formula; space group; theory; result
tetragonal AlPt4Sc2Si3; P-4m2; r2SCAN; "shortest Pt–Si bond length 2.31 Å; shortest Pt–Al bond length 2.47 Å; shortest Sc–Si bond length 2.98 Å"
tetragonal SnZrMg2; P4/mmm; r2SCAN; "distance between nearest magnesium atoms 3.07 Å; shortest Zr–Sn bond length 3.07 Å"